Relaxed structures from a DFT study of an O vacancy near the interface of orthorhombic HfO2(100) on amorphous SiO2

They can include metastable forms and reference structures, such as a clean host or a free molecule. Learned potentials proposed many of the starting structures, and made any amorphous part.

A periodic cell (Hf50O173Si37, charge +1, net moment 1 μB), relaxed in HSE06:
260
Lattice="11.2608 0 0 0.0512 11.2991 0 0 0 25.829" pbc="T T T"
O 9.696 7.937 0.023
O 3.063 5.858 0.096
O 11.168 10.19 0.058
O 6.702 1.056 0.188
O 5.019 7.611 0.226
O 7.29 8.86 0.229
O 9.232 1.978 0.306
O 0.423 6.756 0.329
O 2.456 10.899 0.34
Hf 2.375 1.816 0.957
Hf 9.084 4.13 0.962
Hf 1.129 4.948 1.008
Hf 3.56 9.275 1.03
Hf 11.268 8.548 1.223
Hf 6.8 10.642 1.273
Hf 10.398 0.613 1.426
Hf 5.909 2.76 1.413
Hf 4.626 5.953 1.422
Hf 8.209 7.377 1.375
O 4.204 1.675 1.802
O 6.595 6.159 1.844
O 8.743 10.74 1.755
O 10.863 3.735 1.87
O 1.885 8.448 1.899
O 0.904 1.091 2.444
O 7.638 3.325 2.446
O 5.276 10.058 2.4
O 1.988 3.367 2.451
O 3.075 5.566 2.604
O 8.86 5.589 2.574
O 4.18 7.804 2.607
O 9.859 7.915 2.56
O 6.415 1.062 2.726
O 10.975 10.194 2.67
O 5.217 4.136 2.882
O 7.45 8.675 2.932
O 0.686 6.179 2.957
O 2.99 10.727 3.015
O 9.746 1.638 3.102
Hf 4.553 0.518 3.616
Hf 0.227 2.837 3.627
Hf 7.047 5.115 3.649
Hf 2.393 7.32 3.626
Hf 9.227 9.667 3.711
Hf 7.91 1.806 4.04
Hf 3.373 4.072 4.009
Hf 10.248 6.295 4.032
Hf 5.635 8.578 3.968
Hf 1.235 10.848 3.981
O 5.794 6.513 4.442
O 3.492 2.001 4.467
O 10.287 4.236 4.527
O 1.227 8.766 4.495
O 8.039 11.06 4.513
O 0.495 1.291 5.021
O 7.245 3.566 5.034
O 9.51 8.086 5.048
O 5.034 10.33 5.015
O 2.729 5.812 5.091
O 1.653 3.547 5.208
O 8.415 5.815 5.194
O 3.909 8.064 5.209
O 10.654 10.35 5.245
O 6.151 1.302 5.316
O 9.115 2.032 5.748
O 4.654 4.264 5.669
O 0.163 6.528 5.725
O 6.909 8.796 5.654
O 2.455 11.066 5.7
Hf 2.279 1.804 6.276
Hf 9.051 4.08 6.292
Hf 4.538 6.331 6.258
Hf 0.053 8.612 6.266
Hf 6.808 10.863 6.28
Hf 10.305 0.636 6.615
Hf 8.067 7.408 6.594
Hf 3.618 9.65 6.606
Hf 5.809 2.878 6.654
Hf 1.335 5.122 6.657
O 6.38 6.21 7.088
O 1.898 8.532 7.116
O 4.094 1.75 7.181
O 10.878 3.97 7.163
O 8.626 10.793 7.155
O 0.818 1.139 7.583
O 9.849 7.935 7.626
O 5.377 10.208 7.634
O 7.588 3.431 7.691
O 3.129 5.651 7.655
O 8.728 5.672 7.808
O 4.25 7.948 7.817
O 10.98 10.183 7.798
O 6.478 1.161 7.941
O 1.964 3.387 7.906
O 0.755 6.244 8.334
O 7.482 8.537 8.306
O 9.725 1.747 8.406
O 5.217 3.953 8.398
O 3.054 10.783 8.352
Hf 4.71 0.641 8.942
Hf 0.171 2.875 8.935
Hf 6.905 5.198 8.891
Hf 2.488 7.402 8.857
Hf 9.176 9.703 8.865
Hf 1.209 10.784 9.141
Hf 10.158 6.396 9.171
Hf 7.885 1.916 9.332
Hf 3.4 4.017 9.34
Hf 5.664 8.671 9.277
O 1.195 8.732 9.631
O 5.664 6.579 9.66
O 10.264 4.332 9.81
O 8.222 11.217 9.928
O 3.5 1.953 9.968
O 0.611 1.222 10.09
O 2.71 5.813 10.225
O 9.55 8.138 10.207
O 5.123 10.433 10.228
O 10.652 10.341 10.329
O 7.262 3.701 10.374
O 8.367 5.951 10.365
O 3.859 8.165 10.489
O 6.143 1.45 10.587
O 1.587 3.529 10.599
O 6.965 8.922 10.926
O 4.627 4.292 11.023
O 11.251 6.541 10.995
O 9.095 2.198 11.124
O 2.239 10.816 11.089
Hf 4.43 6.382 11.412
Hf 0.117 8.634 11.414
Hf 2.149 1.549 11.498
Hf 8.993 4.258 11.472
Hf 6.697 10.925 11.642
Hf 9.943 0.41 11.656
Hf 1.215 5.252 11.837
Hf 8.195 7.537 11.818
Hf 5.877 3.039 12.087
O 6.349 6.342 12.125
O 1.814 8.207 12.256
Hf 3.332 9.473 12.28
O 10.8 3.975 12.496
O 0.272 1.479 12.591
O 8.428 11.043 12.551
O 2.999 5.783 12.799
O 3.457 0.988 12.923
O 8.748 5.789 12.946
O 9.863 8.16 12.854
O 10.96 10.284 12.896
O 5.163 10.351 13.043
O 6.069 1.258 13.091
O 4.594 7.719 13.122
O 1.88 3.265 13.241
O 7.445 3.793 13.183
Si 0.267 2.863 13.403
O 4.518 3.402 13.548
Si 6.074 7.206 13.539
O 7.261 8.248 13.51
Si 4.773 0.503 13.748
O 0.799 5.83 13.752
Si 10.319 9.254 13.99
Si 7.792 5.14 14.109
O 2.718 9.84 14.143
Si 2.279 6.1 14.293
Si 3.151 3.489 14.359
O 6.456 5.988 14.58
O 0.33 8.695 14.792
O 10.977 2.658 14.855
O 2.885 4.865 15.147
Si 1.899 8.898 15.148
O 9.199 9.602 15.099
O 2.559 7.416 15.154
O 4.745 0.662 15.372
O 2.84 2.327 15.443
O 8.685 4.973 15.435
O 0.387 0.288 15.975
Si 11.02 1.75 16.192
Si 4.082 1.813 16.337
O 9.5 7.344 16.389
O 5.029 3.136 16.491
O 9.476 1.542 16.613
Si 9.212 8.931 16.59
Si 9.395 5.762 16.671
O 1.831 9.501 16.665
O 10.786 5.009 17.014
Si 0.601 10.439 17.13
O 0.549 2.623 17.296
O 7.462 3.071 17.278
O 7.791 9.145 17.385
O 10.456 9.637 17.371
Si 6.003 3.582 17.701
O 3.657 1.391 17.848
Si 8.657 2.175 17.848
O 8.601 5.569 18.045
Si 11.05 3.813 18.088
O 6.06 5.16 18.084
O 0.954 11.24 18.494
O 8.011 0.987 18.716
O 9.695 3.115 18.672
Si 7.083 8.906 18.849
Si 7.306 5.804 18.935
O 5.518 2.772 19.01
O 5.474 9.078 19.14
O 7.287 7.369 19.241
Si 4.227 1.857 19.311
O 0.68 4.325 19.306
O 1.28 6.894 19.672
O 7.82 9.916 19.874
Si 8.445 0.073 19.966
Si 0.358 10.918 19.957
O 10.075 11.265 20.005
O 4.686 0.549 20.114
O 0.551 9.346 20.143
O 7.449 5.041 20.344
Si 1.182 5.424 20.339
O 3.282 2.66 20.376
O 3.105 8.711 20.374
Si 1.579 8.21 20.57
Si 4.71 8.791 20.559
O 2.658 5.102 20.881
O 1.011 0.468 21.121
O 5.088 4.334 21.229
O 8.019 0.823 21.31
O 5.235 7.442 21.292
Si 3.568 3.902 21.409
Si 6.608 4.605 21.64
Si 4.687 0.184 21.691
O 0.226 5.487 21.651
O 5.078 9.918 21.67
O 1.167 7.881 22.107
O 7.269 3.254 22.202
O 3.274 0.421 22.386
Si 7.246 1.665 22.403
Si 1.701 0.643 22.549
O 5.744 1.091 22.509
O 6.564 5.771 22.77
Si 0.524 6.57 22.821
Si 5.525 7.014 22.823
O 3.341 3.678 23.01
O 1.404 2.098 23.193
O 4.154 6.654 23.582
O 1.226 10.851 23.644
O 10.429 6.735 23.678
O 6.209 8.21 23.703
O 8.051 1.442 23.797
O 1.675 6.136 23.86
Si 2.518 2.847 24.131
Si 2.917 6.856 24.619
O 3.385 1.807 24.997
O 2.732 8.369 25.167
Si 5.911 8.657 25.202
Si 1.123 11.04 25.224
Si 7.849 1.942 25.281
Si 10.205 6.408 25.257
O 1.853 3.543 25.513
O 10.663 4.778 25.546
O 5.219 10.069 25.608
O 0.566 1.205 25.749
O 7.272 3.419 25.676
O 8.626 5.873 25.784

A periodic cell (Hf50O173Si37), relaxed in HSE06:
260
Lattice="11.2608 0 0 0.0512 11.2991 0 0 0 25.829" pbc="T T T"
O 9.661 7.952 0.017
O 11.163 10.205 0.041
O 6.678 1.068 0.131
O 2.977 5.865 0.109
O 4.986 7.557 0.233
O 9.234 1.943 0.3
O 0.376 6.757 0.322
O 7.255 8.846 0.263
O 2.454 10.898 0.373
Hf 2.399 1.831 0.954
Hf 9.06 4.122 0.957
Hf 1.093 4.945 0.971
Hf 3.558 9.251 1.074
Hf 11.251 8.563 1.201
Hf 5.864 2.846 1.331
Hf 4.658 5.742 1.306
Hf 6.794 10.688 1.25
Hf 10.406 0.615 1.425
Hf 8.192 7.381 1.402
O 8.745 10.721 1.747
O 4.227 1.659 1.784
O 10.849 3.713 1.85
O 6.56 6.192 1.889
O 1.848 8.429 1.895
O 0.919 1.103 2.441
O 7.634 3.34 2.414
O 1.988 3.398 2.443
O 5.307 10.076 2.398
O 3.188 5.586 2.635
O 8.856 5.592 2.577
O 9.877 7.91 2.558
O 6.457 1.019 2.728
O 4.129 7.941 2.684
O 10.983 10.2 2.668
O 0.709 6.129 2.946
O 5.257 4.082 2.969
O 7.472 8.649 2.983
O 3.006 10.732 3.019
O 9.75 1.637 3.099
Hf 4.591 0.529 3.593
Hf 0.24 2.843 3.611
Hf 7.03 5.12 3.647
Hf 2.414 7.313 3.613
Hf 9.229 9.668 3.707
Hf 7.903 1.815 4.009
Hf 3.396 4.078 4.007
Hf 10.263 6.288 4.017
Hf 5.626 8.578 3.962
Hf 1.255 10.847 3.97
O 3.494 1.992 4.462
O 10.294 4.234 4.522
O 5.801 6.52 4.482
O 1.247 8.767 4.501
O 8.068 11.068 4.532
O 0.505 1.293 5.011
O 7.261 3.567 5.039
O 9.527 8.086 5.047
O 5.039 10.336 5.016
O 2.736 5.814 5.105
O 1.661 3.548 5.21
O 8.43 5.817 5.201
O 10.666 10.349 5.246
O 6.154 1.308 5.31
O 3.926 8.061 5.258
O 9.122 2.035 5.747
O 4.655 4.265 5.698
O 0.171 6.526 5.722
O 6.921 8.81 5.683
O 2.45 11.061 5.714
Hf 2.29 1.802 6.259
Hf 9.06 4.079 6.279
Hf 4.55 6.332 6.265
Hf 0.067 8.612 6.253
Hf 6.819 10.864 6.268
Hf 10.311 0.638 6.596
Hf 5.822 2.881 6.648
Hf 1.349 5.123 6.648
Hf 8.078 7.412 6.584
Hf 3.629 9.652 6.603
O 6.392 6.22 7.107
O 1.904 8.537 7.13
O 4.103 1.751 7.182
O 10.887 3.973 7.162
O 8.632 10.803 7.168
O 0.819 1.147 7.574
O 9.857 7.941 7.627
O 5.386 10.214 7.638
O 7.596 3.437 7.696
O 3.135 5.653 7.673
O 8.739 5.674 7.815
O 4.255 7.956 7.845
O 10.989 10.185 7.797
O 6.488 1.167 7.946
O 1.976 3.389 7.909
O 0.761 6.248 8.337
O 7.495 8.539 8.326
O 9.732 1.752 8.412
O 5.229 3.956 8.408
O 3.062 10.792 8.361
Hf 4.716 0.646 8.934
Hf 0.177 2.878 8.922
Hf 6.915 5.205 8.888
Hf 2.491 7.407 8.858
Hf 9.187 9.707 8.858
Hf 1.213 10.789 9.129
Hf 10.164 6.402 9.165
Hf 7.893 1.923 9.326
Hf 3.408 4.027 9.331
Hf 5.675 8.678 9.275
O 1.204 8.739 9.642
O 5.673 6.584 9.674
O 10.273 4.337 9.813
O 8.237 11.224 9.944
O 3.513 1.96 9.972
O 0.627 1.226 10.082
O 2.718 5.82 10.234
O 9.558 8.143 10.213
O 5.136 10.44 10.228
O 10.662 10.347 10.331
O 7.27 3.707 10.38
O 8.375 5.957 10.371
O 3.867 8.174 10.512
O 6.154 1.457 10.592
O 1.593 3.536 10.599
O 6.968 8.927 10.945
O 4.632 4.297 11.031
O 11.259 6.548 10.997
O 9.102 2.206 11.13
O 2.248 10.82 11.094
Hf 4.441 6.387 11.416
Hf 0.121 8.641 11.413
Hf 2.158 1.554 11.486
Hf 9.003 4.264 11.467
Hf 9.937 0.414 11.65
Hf 6.704 10.932 11.64
Hf 1.224 5.257 11.829
Hf 8.2 7.54 11.817
Hf 5.885 3.044 12.078
O 6.359 6.34 12.136
O 1.812 8.216 12.273
Hf 3.335 9.476 12.275
O 10.809 3.981 12.494
O 0.276 1.482 12.584
O 8.43 11.052 12.564
O 3.003 5.79 12.802
O 3.457 0.998 12.927
O 9.866 8.162 12.858
O 10.957 10.291 12.901
O 8.757 5.79 12.952
O 5.163 10.356 13.043
O 6.071 1.264 13.093
O 4.603 7.716 13.138
O 1.888 3.269 13.237
O 7.451 3.793 13.189
Si 0.275 2.866 13.391
Si 6.083 7.204 13.547
O 7.272 8.242 13.525
O 4.527 3.406 13.553
Si 4.774 0.509 13.744
O 0.801 5.832 13.752
Si 10.316 9.259 13.989
Si 7.798 5.139 14.109
O 2.725 9.843 14.15
Si 2.279 6.104 14.292
Si 3.156 3.494 14.355
O 6.464 5.984 14.59
O 10.991 2.667 14.848
O 0.326 8.706 14.801
O 2.887 4.869 15.147
Si 1.899 8.903 15.148
O 9.193 9.598 15.101
O 2.551 7.417 15.162
O 4.749 0.667 15.371
O 2.841 2.333 15.443
O 8.688 4.971 15.442
O 0.384 0.289 15.966
Si 11.024 1.754 16.179
Si 4.083 1.816 16.333
O 9.496 7.342 16.405
O 5.026 3.142 16.494
O 9.475 1.552 16.588
Si 9.204 8.93 16.591
Si 9.391 5.759 16.68
O 1.826 9.505 16.669
O 10.783 5.007 17.025
Si 0.593 10.444 17.125
O 0.547 2.622 17.292
O 7.46 3.068 17.271
O 7.781 9.14 17.389
O 10.446 9.645 17.369
Si 6.003 3.581 17.701
O 3.663 1.387 17.844
Si 8.654 2.167 17.83
Si 11.044 3.804 18.091
O 6.061 5.157 18.093
O 8.599 5.56 18.056
O 0.935 11.257 18.485
O 8.016 0.963 18.68
O 9.689 3.099 18.666
Si 7.305 5.797 18.949
Si 7.071 8.899 18.853
O 5.526 2.763 19.007
O 5.46 9.054 19.146
O 7.29 7.364 19.248
Si 4.233 1.85 19.308
O 0.664 4.309 19.317
O 1.272 6.876 19.666
O 7.799 9.917 19.874
Si 0.348 10.907 19.946
Si 8.434 0.07 19.952
O 10.063 11.245 20.008
O 4.701 0.545 20.11
O 0.547 9.331 20.085
Si 1.165 5.413 20.348
O 3.279 2.654 20.361
O 7.441 5.042 20.361
O 3.091 8.693 20.38
Si 1.559 8.199 20.558
Si 4.696 8.773 20.571
O 2.64 5.088 20.884
O 1.002 0.432 21.123
O 5.075 4.33 21.214
O 8.003 0.849 21.273
O 5.218 7.431 21.313
Si 3.558 3.891 21.407
Si 4.688 0.177 21.689
Si 6.588 4.602 21.652
O 0.201 5.49 21.651
O 5.067 9.909 21.668
O 1.11 7.896 22.087
O 7.248 3.25 22.209
O 3.27 0.429 22.36
Si 7.246 1.66 22.403
Si 1.696 0.636 22.548
O 5.749 1.072 22.513
O 6.533 5.76 22.785
Si 0.484 6.583 22.82
Si 5.495 7.005 22.852
O 3.333 3.662 23.001
O 1.383 2.101 23.154
O 4.118 6.645 23.596
O 10.387 6.742 23.671
O 6.186 8.193 23.729
O 1.247 10.853 23.656
O 8.079 1.425 23.773
O 1.644 6.163 23.847
Si 2.492 2.837 24.118
Si 2.879 6.87 24.64
O 3.341 1.769 24.962
O 2.701 8.383 25.172
Si 5.878 8.62 25.24
Si 1.143 11.047 25.24
Si 7.863 1.929 25.262
Si 10.163 6.418 25.258
O 1.825 3.538 25.48
O 10.633 4.781 25.522
O 7.328 3.422 25.62
O 5.187 10.038 25.62
O 0.577 1.212 25.752
O 8.599 5.881 25.799

A periodic cell (Hf50O173Si37, charge -1, net moment 1 μB), relaxed in HSE06:
260
Lattice="11.2608 0 0 0.0512 11.2991 0 0 0 25.829" pbc="T T T"
O 9.644 7.96 0.013
O 11.185 10.247 0.047
O 6.697 0.942 0.118
O 2.983 5.834 0.137
O 7.27 8.814 0.23
O 9.233 1.903 0.298
O 0.342 6.761 0.346
O 2.455 10.977 0.374
Hf 2.482 1.932 0.933
Hf 9.017 4.099 0.948
Hf 1.07 4.94 0.927
Hf 11.224 8.585 1.193
Hf 3.503 9.421 1.218
Hf 5.836 2.803 1.337
Hf 4.735 5.606 1.255
Hf 6.824 10.599 1.289
Hf 10.438 0.643 1.442
Hf 8.164 7.37 1.422
O 4.229 1.492 1.792
O 10.825 3.695 1.834
O 8.783 10.721 1.753
O 1.804 8.45 1.919
O 6.507 6.34 2.077
O 1.966 3.453 2.442
O 5.302 10.099 2.448
O 0.963 1.12 2.461
O 7.692 3.316 2.46
O 8.846 5.589 2.566
O 9.861 7.913 2.56
O 4.13 7.978 2.643
O 6.483 1.013 2.742
O 3.298 5.613 2.683
O 11 10.208 2.676
O 7.467 8.759 2.944
O 0.727 6.113 2.954
O 3.005 10.674 3.036
O 9.774 1.62 3.129
O 5.291 3.99 3.05
Hf 4.624 0.53 3.613
Hf 0.252 2.85 3.6
Hf 7.026 5.088 3.642
Hf 2.431 7.3 3.58
Hf 9.243 9.688 3.702
Hf 5.627 8.538 3.949
Hf 7.913 1.822 4.01
Hf 3.412 4.082 3.996
Hf 10.268 6.278 4.003
Hf 1.255 10.853 3.979
O 3.469 1.976 4.454
O 10.291 4.231 4.524
O 1.255 8.756 4.518
O 5.811 6.505 4.552
O 8.088 11.076 4.554
O 0.508 1.299 5.027
O 9.531 8.085 5.039
O 5.049 10.305 5.027
O 7.262 3.556 5.088
O 2.727 5.82 5.126
O 1.663 3.551 5.215
O 8.434 5.812 5.201
O 3.928 8.052 5.248
O 6.137 1.296 5.311
O 10.678 10.35 5.252
O 4.64 4.254 5.731
O 0.152 6.511 5.732
O 6.941 8.804 5.675
O 2.457 11.058 5.723
O 9.129 2.036 5.768
Hf 2.294 1.807 6.249
Hf 0.076 8.6 6.239
Hf 9.065 4.077 6.279
Hf 4.553 6.324 6.264
Hf 6.824 10.851 6.258
Hf 10.319 0.638 6.593
Hf 1.356 5.121 6.641
Hf 8.083 7.402 6.574
Hf 3.636 9.642 6.591
Hf 5.83 2.878 6.651
O 6.397 6.219 7.133
O 1.909 8.525 7.136
O 4.106 1.744 7.187
O 10.893 3.965 7.171
O 8.635 10.802 7.176
O 0.825 1.143 7.584
O 9.855 7.94 7.629
O 5.39 10.209 7.64
O 7.606 3.435 7.721
O 3.137 5.644 7.695
O 8.747 5.67 7.82
O 4.259 7.951 7.847
O 10.996 10.178 7.797
O 1.981 3.385 7.913
O 6.493 1.163 7.95
O 0.763 6.248 8.343
O 7.498 8.539 8.331
O 9.739 1.744 8.428
O 5.238 3.95 8.423
O 3.068 10.78 8.367
Hf 9.193 9.705 8.849
Hf 4.715 0.642 8.925
Hf 0.18 2.876 8.918
Hf 6.92 5.205 8.889
Hf 2.493 7.406 8.854
Hf 1.216 10.791 9.121
Hf 10.168 6.404 9.159
Hf 7.895 1.924 9.324
Hf 3.41 4.034 9.322
Hf 5.679 8.677 9.269
O 1.21 8.739 9.648
O 5.675 6.585 9.686
O 10.277 4.337 9.819
O 3.517 1.958 9.972
O 8.243 11.222 9.954
O 0.63 1.224 10.09
O 2.72 5.822 10.245
O 9.562 8.143 10.217
O 5.144 10.439 10.229
O 10.666 10.346 10.33
O 7.271 3.708 10.398
O 8.379 5.958 10.374
O 3.869 8.175 10.521
O 6.159 1.459 10.595
O 1.595 3.537 10.6
O 4.631 4.297 11.037
O 11.262 6.549 11.001
O 6.97 8.925 10.953
O 9.105 2.208 11.138
O 2.257 10.822 11.097
Hf 4.447 6.387 11.417
Hf 0.124 8.642 11.409
Hf 2.163 1.558 11.479
Hf 9.01 4.265 11.467
Hf 9.939 0.416 11.644
Hf 6.713 10.934 11.634
Hf 1.23 5.258 11.824
Hf 8.204 7.54 11.815
Hf 5.893 3.048 12.071
O 6.365 6.335 12.143
O 1.813 8.223 12.282
Hf 3.34 9.477 12.265
O 10.812 3.984 12.499
O 0.278 1.483 12.591
O 8.437 11.053 12.569
O 3.005 5.794 12.806
O 3.463 1.012 12.927
O 9.868 8.165 12.86
O 10.961 10.295 12.9
O 8.764 5.791 12.957
O 5.164 10.361 13.04
O 6.08 1.268 13.093
O 4.61 7.714 13.145
O 1.894 3.278 13.23
O 7.455 3.792 13.199
Si 0.284 2.87 13.391
O 7.278 8.24 13.53
O 4.536 3.415 13.558
Si 6.09 7.202 13.551
Si 4.779 0.516 13.736
O 0.801 5.838 13.751
Si 10.317 9.265 13.985
Si 7.804 5.14 14.111
O 2.731 9.849 14.149
Si 3.161 3.504 14.347
Si 2.278 6.11 14.29
O 6.471 5.986 14.598
O 0.326 8.717 14.804
O 11.019 2.685 14.858
O 2.886 4.875 15.147
Si 1.901 8.911 15.141
O 9.193 9.601 15.099
O 2.549 7.422 15.164
O 4.754 0.678 15.364
O 2.837 2.341 15.433
O 8.695 4.977 15.446
O 0.389 0.303 15.973
Si 11.03 1.768 16.184
Si 4.083 1.827 16.318
O 9.498 7.347 16.411
O 5.015 3.162 16.481
O 9.474 1.567 16.57
Si 9.204 8.936 16.589
Si 9.389 5.764 16.688
O 1.829 9.513 16.665
O 10.779 5.01 17.043
Si 0.596 10.448 17.123
O 7.451 3.082 17.24
O 0.536 2.627 17.318
O 7.779 9.146 17.385
O 10.447 9.652 17.363
Si 5.999 3.598 17.684
O 3.663 1.394 17.826
Si 8.636 2.172 17.805
Si 11.022 3.806 18.113
O 6.061 5.17 18.088
O 8.595 5.569 18.063
O 0.935 11.251 18.489
O 7.987 0.964 18.64
O 9.659 3.096 18.662
Si 7.052 8.908 18.843
O 5.529 2.774 18.985
Si 7.3 5.807 18.957
O 5.437 9.054 19.11
O 7.286 7.377 19.246
Si 4.234 1.863 19.288
O 0.609 4.307 19.362
O 1.205 6.877 19.674
Si 8.403 0.091 19.929
O 7.761 9.94 19.866
Si 0.316 10.904 19.939
O 10.032 11.256 19.966
O 4.711 0.564 20.087
O 0.5 9.326 20.08
O 3.27 2.668 20.325
O 3.054 8.686 20.334
O 7.437 5.049 20.366
Si 1.151 5.417 20.369
Si 4.661 8.77 20.534
Si 1.523 8.201 20.553
O 2.661 5.112 20.806
O 0.957 0.418 21.126
O 7.986 0.897 21.236
O 5.077 4.321 21.19
O 5.201 7.434 21.263
Si 3.551 3.91 21.368
O 5.017 9.913 21.625
Si 4.672 0.185 21.664
Si 6.575 4.615 21.661
O 0.258 5.48 21.717
O 1.098 7.913 22.089
O 7.227 3.262 22.232
O 3.246 0.457 22.309
Si 7.234 1.667 22.404
Si 1.676 0.656 22.534
O 5.741 1.06 22.498
O 6.501 5.788 22.77
Si 5.463 7.042 22.824
Si 0.501 6.609 22.867
O 3.291 3.696 22.952
O 1.345 2.133 23.093
O 4.053 6.682 23.505
O 6.144 8.271 23.649
O 10.377 6.753 23.679
O 1.254 10.895 23.671
O 8.073 1.392 23.758
O 1.64 6.256 23.926
Si 2.447 2.868 24.068
Si 2.943 6.883 24.701
O 3.295 1.782 24.884
Si 5.888 8.472 25.231
Si 7.858 1.847 25.271
Si 10.131 6.426 25.268
O 2.86 8.37 25.304
Si 1.145 11.129 25.253
O 1.781 3.588 25.397
O 10.593 4.788 25.511
O 7.316 3.337 25.611
O 5.136 9.824 25.745
O 0.579 1.281 25.769
O 8.56 5.885 25.812
O 5.278 7.12 25.805
